Task: estimate the r2SCAN result for FeAg7O2 (R-3m).
Answer: density 9.13 g/cm³, energy above competing phases 18 meV/atom, cohesive energy 3.47 eV/atom and states at Fermi level 0.24 per eV per atom

Task: estimate the r²SCAN+rVV10 result for TlPb7Cl15 (R3m).
Answer: density 5.28 g/cm³ and cohesive energy 3.28 eV/atom

Task: estimate the r2SCAN result for NaBTeO5 (C2).
Answer: density 4.98 g/cm³, energy above competing phases 52 meV/atom and cohesive energy 4.67 eV/atom

Q: What does r2SCAN give for Sc4B3C4 (Cmmm)?
A: The density is 3.48 g/cm³, the energy above competing phases is 18 meV/atom, the cohesive energy is 6.60 eV/atom and the states at Fermi level is 0.25 per eV per atom.

Task: estimate the r2SCAN result for sulvanite-type copper tantalum selenide.
Answer: density 6.29 g/cm³, energy above competing phases -91 meV/atom and cohesive energy 4.31 eV/atom

Q: What does r2SCAN give for PbGeO3 (R-3)?
A: The density is 5.33 g/cm³, the energy above competing phases is 53 meV/atom and the cohesive energy is 4.64 eV/atom.
When PbGeO3 (phase not stated) is measured, the density is 6.54 g/cm³ (single crystal).

Q: What does PBE give for Mn3GaH (P4mm)?
A: The density is 7.45 g/cm³, the energy above competing phases is -9 meV/atom, the cohesive energy is 3.40 eV/atom and the states at Fermi level is 0.44 per eV per atom.

Q: What does PBE give for NaZr4S8 (F-43m)?
A: The density is 3.42 g/cm³, the energy above competing phases is 33 meV/atom, the cohesive energy is 5.41 eV/atom and the states at Fermi level is 0.31 per eV per atom.

Task: estimate the PBE result for rock-salt barium telluride (Fm-3m).
Answer: density 4.99 g/cm³, energy above competing phases -911 meV/atom and cohesive energy 3.97 eV/atom
Experiment gives it a density of 5.13 g/cm³ (298 K) and a cohesive energy of 707 kJ/mol, or 3.66 eV per atom (heats of formation).

Q: What does PBE give for PbMgSiO4 (P1)?
A: The density is 4.82 g/cm³, the energy above competing phases is 53 meV/atom and the cohesive energy is 5.35 eV/atom.

Task: estimate the r²SCAN+rVV10 result for Rb2SrBr2Cl2 (I212121) (no spin).
Answer: density 3.70 g/cm³ and cohesive energy 3.66 eV/atom

Task: estimate the r²SCAN+rVV10 result for Na2GeBr4 (Cmmm).
Answer: density 3.66 g/cm³, energy above competing phases 8 meV/atom and cohesive energy 3.01 eV/atom